Computed values

SCAN+rVV10 predicts that cerium monoxide (CeO) in Fm-3m has a D(E) averaged from about 0.2 eV below to about 0.2 eV above EF of 0.839 states/eV per atom and a Fermi-surface average of vF of 2.282 10⁵ m/s. MS1 predicts that a Ru5ZrSc4(1 0 1) slab in P4/mmm (12.5 Å film) has a D(E) averaged from about 0.2 eV below to about 0.2 eV above EF of 0.745 states/eV per atom. WC predicts that an AlZn2Y2(1 0 0) slab in P4/mbm (10.4 Å film) has a D(E) averaged from about 0.2 eV below to about 0.2 eV above EF of 0.945 states/eV per atom. DFT (LDA) gives the (110) surface of Zr3Fe2Cu in P4/mmm (6.6 Å film) a D(E) averaged from about 0.2 eV below to about 0.2 eV above EF of 0.891 states/eV per atom. DFT (r2SCAN) predicts that the (110) surface of CrRuIrGa in F-43m (4.2 Å film) (remark: not the ground state; doubtful) has a D(E) averaged from about 0.2 eV below to about 0.2 eV above EF of 0.636 states/eV per atom, a spin polarisation near the Fermi level of 41.20 % and a highest spin magnetic moment among all atomic sites of 3.061 Bohr magnetons. hybrid DFT (HSE06) predicts that a (010) film of WIrRh (about 9 Å thick (on the ordered crystal's own axes)) has a D(E) averaged from about 0.2 eV below to about 0.2 eV above EF of 0.682 states/eV per atom. DFT (r2SCAN) predicts that an In3AgAu2Ca3(10-10) slab in P-62m (6.8 Å film) (remark: doubtful) has a D(E) averaged from about 0.2 eV below to about 0.2 eV above EF of 0.491 states/eV per atom. DFT (r2SCAN) predicts that a CoCr(0 0 1) slab in Pmma (8.6 Å film) has a D(E) averaged from about 0.2 eV below to about 0.2 eV above EF of 1.040 states/eV per atom. DFT (LDA) predicts that a (110) film of MgZrZn2 (about 12 Å thick, with Li for the outermost Mg) has a D(E) averaged from about 0.2 eV below to about 0.2 eV above EF of 0.636 states/eV per atom. DFT (r2SCAN) predicts that a Mo3Nb2(1 0 0) slab in C2/m (12.9 Å film) has a D(E) averaged from about 0.2 eV below to about 0.2 eV above EF of 0.651 states/eV per atom. DFT (PBEsol) predicts that a (110) film of NiAu2Zn (about 8 Å thick) has a D(E) averaged from about 0.2 eV below to about 0.2 eV above EF of 0.489 states/eV per atom. EV93 predicts that a NbCaBa2O6(0 1 0) slab in C2/m (11.9 Å film) has a D(E) averaged from about 0.2 eV below to about 0.2 eV above EF of 1.021 states/eV per atom.